{"formula": "nonpolar Pbcn phase of Hf0.5Zr0.5O2 with 6.25% cation-site Y and 3.12% anion-site F substitution", "case": "0 GPa, Hf15Zr15Y2O62F2 quasirandom supercell, single configuration", "xc": "HSE06 on r2SCAN+rVV10 geometries", "remark": "not checked against measurements", "calculated VBM–CBM gap (counting any defect levels) [eV]": 6.25}